Formula & Symmetry & Case & Functional & Remark & Result \\
\hline
surface reaction MoCl$_{4}$* + Si* ⟶ MoCl$_{3}$* + SiCl* on the Mo(321) slab & - & - & RPBE//rev-vdW-DF2 & close to its periodic image, so may depend on the cell's size; a reactant or product has no intact minimum & activation energy E$_{a}$ (reference: reactants adsorbed separately) 1.31 eV \\
amorphous SiO2 with 4.1 OH per nm² & - & etch step (*O)3Si(OH) + HF(g) + HF(g) → (*O)2SiF(OH) + *OH + HF(g) (HF breaking the Si-O back bond, with a second HF as the proton's relay), at a site where one Si atom starts bonded to O at 1.60, O at 1.63, O at 1.64, O at 1.64 Å, 1.45 nm² cell & r²SCAN+rVV10 & not checked against measurements; a better way to the gas may need less; one patch of a glass that a learned potential made; one site of one small amorphous model; the surface is metastable, as it has a lower form & product desorption energy 0.26 eV \\
bare m-HfO$_{2}$($\bar{1}$11) surface & - & ordered monolayer of the phosphonic acid C12H27O3P (R-PO(OH)2 → RPO3H* + H*, R = dodecyl, H* on a surface anion) & rev-vdW-DF2 & not checked against measurements; a small difference, which magnifies errors; at one density or more, a proton has passed between the heads, so the equation gives their average form; at one density or more, protons moved, so the layer isn't quite the equation's product & ΔE per added molecule (2.29 → 4.58 molecules/nm², ΔE < 0 favorable) -2.6 eV \\
amorphous In-Ga-Zn oxide (In:Ga:Zn = 2:1:1) & - & In atom (with a share of the trapped electrons; neighbours O at 2.15, 2.18, 2.19, 2.22 and 2.33 Å; nearest metal Ga at 3.06 Å; 2.11 Å from the defect) at an O vacancy (charge 0; the missing O was bonded to 2 In and 2 Zn; nearest metals Zn at 1.6 Å, Zn at 1.9 Å, In at 2.1 Å, In at 2.5 Å and Ga at 3.4 Å) & HSE06 on r²SCAN geometries & such values missed their lab check, which had only other elements; a learned potential made the glass; the sign means little, as η is near 1 & nuclear quadrupole interaction constant C_Q(¹¹⁵In) 189 MHz; EFG tensor asymmetry 0.94 \\
isolated Ir⁰–Pb⁰ atom pair & - & collision treated classically, repulsive wall only, lowest state found, as a function of relative translational energy & scalar-relativistic Hartree-Fock & not checked against measurements & σ$_{m}$ at 100 eV 6.17 Å²; σ$_{m}$ at 300 eV 4.06 Å²; σ$_{m}$ at 1000 eV 2.38 Å²; σ$_{m}$ at 3000 eV 1.38 Å² \\
Hf$_{0.5}$Zr$_{0.5}$O$_{2}$:Gd (Pca2₁, 6.25% cation-site substitution, 1.56% of O sites vacant for charge balance) & - & (111) thin film under -3% epitaxial strain, equal biaxial, one Hf$_{15}$Zr$_{15}$Gd$_{2}$O$_{63}$ SQS supercell, single-domain, Cartesian 1 along the longest lattice vector of the polar cell, 3 along +P with fluorite as the zero of polarization & PBEsol & not checked against measurements & C11 401 GPa; C22 387 GPa; C33 374 GPa; C23 136 GPa; C13 152 GPa; C12 182 GPa \\
pristine (0001) facet of α-phase Al$_{2}$O$_{3}$ & - & C atom (bonded to H and 2 C; C-C 1.39 to 1.40 Å) of intact adsorbed ZrCp(NMe2)3, adsorbate coverage of 0.73 per nm² & r²SCAN ΔSCF on r²SCAN+rVV10 geometries & its lab check passed, but had no case like this; partly dissociated, with a bond stretched by over 18%; at best metastable, as a reacted form is lower & C 1s binding energy (referenced to the vacuum level of the adsorbate-free surface, calibrated to one measured line) 289.20 eV \\
monoclinic (P21/c) HfO2 with Tb on 12.5% of the cation sites and compensating vacancies on 3.12% of the O sites & - & stress-free, one quasi-random Hf28Tb4O62 cell & r²SCAN+rVV10 & not checked against measurements & min(a$_{pc}$, b$_{pc}$, c$_{pc}$) 5.145 Å; length of the middle pseudocubic axis 5.206 Å; largest of the three pseudocubic cell lengths 5.300 Å \\
InGaZnO$_{4}$ (amorphous, low density, 4.75 g/cm³) & - & O atom (bonded to 2 Ga and 1 Zn; 3.10 Å from the defect) at interstitial H (charge +1; as a hydroxyl; nearest metals Zn at 2.4 Å, Zn at 2.4 Å, Ga at 2.7 Å, In at 2.9 Å and Zn at 3.4 Å) & r2SCAN & such values missed their lab check; a learned potential made the glass & ¹⁷O C_Q 5.19 MHz; EFG tensor asymmetry 0.69 \\
CH$_{3}$CCH$_{2}$* dissociation to CH$_{2}$CCH$_{2}$* + H* on the NiSi(111) surface exposing both Ni and Si & - & - & rev-vdW-DF2 & this method missed its lab check & activation barrier relative to the adsorbed reactant 1.58 eV \\
adsorbate-free Cu(111) & - & C atom (bonded to 3 H and N; one of 3 alike) of intact adsorbed NMe3, adsorbate coverage of 1.14 per nm² & RPBE ΔSCF on r²SCAN+rVV10 geometries & its lab check passed, but had no case like this & C 1s BE (vs. E$_{F}$, one-point calibration to experiment) 285.70 eV \\
clean ruthenium (0001) surface & - & butylamine adsorbed, 1.01 nm² surface unit cell & RPBE//r²SCAN+rVV10 & not checked against measurements & non-dissociative adsorption energy (negative if bound) -0.26 eV \\
TiN(001)/a-HfO$_{2}$/a-SiO$_{2}$/TiN(001) with 1.7 nm⁻² of excess O & - & Hf atom (bonded to 7 O at 2.04 to 2.57 Å; 2.9 Å into the amorphous HfO2 from the electrode's outer plane) in a stack & r2SCAN & one small model of the interface & ground-state Bader charge of Hf 2.68 e; occupancy gain of the atom carrying the core hole (states within about ±1 eV of E$_{F}$) 0.65 \\
reaction MoO2Br2* + Si* → MoO2Br* + SiBr* on Si-terminated tetragonal MoSi2(112) precovered with 12.1 O per nm² & - & 1.24 nm² surface supercell & rev-vdW-DF2 & the layer has a lower arrangement that the search missed; the barrier may be too high, as the path starts above the reactants' lowest state; the saddle has no imaginary mode on a rigid slab; the surface itself rearranges; the layer rearranges into a higher form than its reference, and a lower one may exist; may include a further rebuilding of the surface & breaking Mo-Br bond distance at the TS 2.75 Å; length of the forming Br-Si bond in the transition state 3.48 Å; net QTAIM charge on the adsorbate in the transition state -2.24 e; zero-point energy correction to the forward activation energy 0.01 eV \\
bare Si(100) in the p(2×2) buckled-dimer reconstruction & - & C atom (bonded to 3 H and C) of intact adsorbed EtOH, adsorbate coverage of 0.85 per nm² & PBEsol ΔSCF on r²SCAN+rVV10 geometries & not checked against measurements & core-level C 1s binding-energy shift (relative to C bonded to 3 H and C in gaseous EtOH) 0.19 eV \\
bixbyite indium(III) oxide & - & point defect Si$_{In}$, lowest formation energy configuration for each q & HSE06 & not checked against measurements & charge-state +1 relaxation volume, Fermi level pinned to the valence band edge -15.8 Å^3; V$_{rel}$ (q = +1, E$_{F}$ = CBM) -9.8 Å^3; linear strain dependence of the formation energy under in-plane biaxial tension on (001), defect charge +1, Fermi level pinned at the valence band edge 173 meV/%; lowest slope of formation energy vs. tensile strain among defect orientations, uniaxial stress along [110], charge +1, Fermi level at the valence band maximum 36 meV/%; max. dE_f/dε over orientations (uniaxial stress ∥ [110], tensile ε > 0, q = +1, E$_{F}$ = E$_{VBM}$) 81 meV/% \\
aqueous cleavage of the Si-C bond of SiF-CH2 at a corner of the cage Si4(CH2)6, whose other corners bear H (a cluster model of SiC) by F⁻ & - & 3 additional explicit water molecules, 1 M etchant, associative mechanism & ωB97M-V/SMD//B3LYP-D4 & this method missed its lab check & largest free energy barrier at 25 °C measured from the reactants or any preceding minimum 164.7 kJ/mol; log10 of the Eyring rate constant per bond (s⁻¹) at 25 °C and 1 M etchant -16.1; Eyring log(k$_{2}$/M⁻¹ s⁻¹) per bond at 25 °C and infinite dilution -16.1 \\
polar orthorhombic (Pca2_1) HfO$_{2}$, Gd on 3.12% of cation sites, Sc on 3.12% of cation sites, compensating O vacancies on 1.56% of O sites & - & fully relaxed, single Hf$_{30}$GdScO$_{63}$ SQS & HSE06 & - & ε$_{r}$^S (static, mean) 20.7; ε$_{a}$ at fixed strain (static, long axis) 18.3; static relative permittivity ε$_{r}$ along the b axis at constant strain 22.1; static relative permittivity ε$_{r}$ along the polar c-axis at constant strain 21.8 \\
TaNiP$_{2}$ & Pnma & r2SCAN cell and atomic positions, with c > a > b & r²SCAN + Boltzmann transport with a constant relaxation time & this method missed its lab check on Hall coefficients for a constant mean free path & ordinary Hall effect (OHE) coefficient in a weak a-axis magnetic field at 295 K (negative for electrons) 11.2 ×10⁻¹⁰ m³/C; ordinary Hall coefficient for B ∥ b and ω$_{cτ}$ ≪ 1 at 295 K (R$_{H}$ < 0 for electrons) 3.18 ×10⁻¹⁰ m³/C; 295 K low-field ordinary Hall coefficient (B along c, electrons negative, holes positive) 1.02 ×10⁻¹⁰ m³/C; low-field ordinary Hall constant at 295 K, averaged over field directions (positive if hole-like) 5.14 ×10⁻¹⁰ m³/C \\
gas-phase dissociative ionization e⁻ + TaCl5(py) → TaCl4(py) + Cl⁺ + 2 e⁻ & - & py: pyridine & B2GP-PLYP-D3(BJ)//ωB97X-D3(BJ) & not checked against measurements & minimum energy thermochemically required for the reaction at 0 K 16.74 eV \\
initially bare W(110), then modified (added F: 7.1 per nm²) & - & recoil ejection of F from the surface, kick along the outward normal to the F atom, which has 2 F-W bonds to the surface and is outermost, 0.85 nm² cell at 0 K & r²SCAN+rVV10 on r²SCAN geometries & the same calculation in r2SCAN missed its lab check on differences between elements' cohesive energies & neutral F removal energy at frozen geometry 5.36 eV \\
freestanding Hf$_{0.5}$Zr$_{0.5}$O$_{2}$ membrane with (210) faces and 7 cation layers, derived from the antipolar orthorhombic Pbca polymorph & - & indices in the a, b, c = 10.0, 5.2, 5.1 Å setting, Hf/Zr alternating plane by plane, adsorbate-free & one-shot HSE06 on r²SCAN+rVV10 orbitals and geometries & not checked against measurements; the k-mesh can miss a band edge & ionization energy of the surface with the higher vacuum level 6.36 eV; surface ionization potential on the side where the vacuum level lies lower 6.12 eV; E$_{vac}$ − E$_{CBM}$ at the surface with the higher vacuum level 1.56 eV; electron affinity χ at the face with the lower vacuum level 1.32 eV; theoretical energy band gap (counting any surface states) 4.80 eV \\
rhombohedral yttrium oxyfluoride & R$\bar{3}$m & point defect Mo$_{i}$ & HSE06 & a lower state may be missing; this method missed its lab check on levels & FWHM at 300 K of the luminescence from hole capture by a centre of charge +1 0.67 eV \\
non-crystalline Si$_{3}$N$_{4}$ & - & one H2 molecule, diffusion bottleneck of a single cell, in an Si5N5 ring, centered 1.87 Å from the closest atom of the guest-free glass, closest contact d(H–N) = 1.94 Å & r²SCAN+rVV10 & a learned potential made the glass; for the intact gas, which may also react with the glass & hop distance over the barrier 3.4 Å; maximum net displacement of a glass atom in the jump over the barrier 0.1 Å; activation energy for that single hop out of the shallower well (coarser computational settings) 0.82 eV; energy barrier for that single jump from its lower-energy side at coarser settings 1.58 eV \\
splitting of CH$_{2}$C(O)CHCO* into co-products CH$_{2}$C(CH)O* and CO* on the (111) face of nickel & - & - & RPBE//rev-vdW-DF2 & not checked against measurements & energy change of the surface reaction, each species adsorbed on its own -0.54 eV \\
gas-phase reaction Nb(OMe)5 + H2O → Nb(OH)(OMe)4 + MeOH & - & - & transition-state theory on CCSD(T)//PBE0-D3(BJ) & not checked against measurements; the saddle lies below the separated products; the reactants first form a complex; the barrier from the reactants' complex may be much higher & log10 of the pseudo-first-order rate constant in s⁻¹ at 100 Pa of co-reactant and 200 °C 3.4; log10 of the pseudo-first-order rate constant in s⁻¹ at 100 Pa of co-reactant and 300 °C 3.1; log10 of the pseudo-first-order rate constant in s⁻¹ at 100 Pa of co-reactant and 400 °C 2.9 \\
an O vacancy with added N near the interface of amorphous Al2O3 on amorphous InGa3Zn2O8 & - & 0.7 Å into the amorphous Al2O3 from interface 1 & HSE06 & one site in one model; this method missed its lab check & Fermi-contact term A$_{iso}$ for N-14, atom of highest spin density, q = +2 32.0 MHz \\
HN(CH$_{3}$)$_{2}$* → N(CH$_{3}$)$_{2}$* + H* on the N-terminated ε-TaN(10$\bar{1}$1) surface & - & - & harmonic transition-state theory on RPBE//rev-vdW-DF2 & - & log10 k$_{fwd}$ (s⁻¹) at 200 °C 5.5; log10 k$_{fwd}$ (s⁻¹) at 300 °C 6.8; log10 k$_{fwd}$ (s⁻¹) at 400 °C 7.7; log10 of the reverse reaction rate per site in s⁻¹ at unit coverages and 300 °C -0.9; log10 of the reactive sticking probability at 300 °C -1.1 \\
Mg$_{3}$Au & P6$_{3}$cm & geometry optimized at the r²SCAN level & PBEsol & - & ballistic conductance per unit area across the (0001) plane 0.411 ×10¹⁵ S/m²; ballistic conductance per unit area across the (10$\bar{1}$0) plane 0.487 ×10¹⁵ S/m²; ballistic conductance per unit area across the (11$\bar{2}$0) plane 0.501 ×10¹⁵ S/m²; ballistic conductance per unit area across the (10$\bar{1}$1) plane 0.475 ×10¹⁵ S/m² \\
pseudomorphic V/Al(111) & - & - & r²SCAN+rVV10 & - & ε$_{2}$ (ε$_{1}$ ≥ ε$_{2}$, tensile positive), principal misfit strain vs its own bcc (110) -5.2 %; major principal misfit strain vs its own bcc (110) (positive = tensile) 16.1 %; lattice mismatch strain of the film against fcc (111) at the same volume per atom (positive if the film is stretched) 6.4 % \\
CH$_{2}$ on a (2×2)-O overlayer at fcc hollows on Ir(111), θ_O = 1/4 ML & - & coverage 0.98 × 10¹⁴ cm⁻², molecular state & r²SCAN+rVV10 & not checked against measurements; partly dissociated, with a bond stretched by over 18%; at best metastable, as a reacted form is lower in r2SCAN+rVV10 & electronic adsorption energy ΔE$_{ads}$, exothermic negative -4.12 eV \\
gaseous SiH3(NHMe) & - & name: (methylamino)silane & B2GP-PLYP-D3(BJ)//ωB97X-D3(BJ) & not checked against measurements & VIE 9.12 eV; adiabatic ionisation energy 8.60 eV \\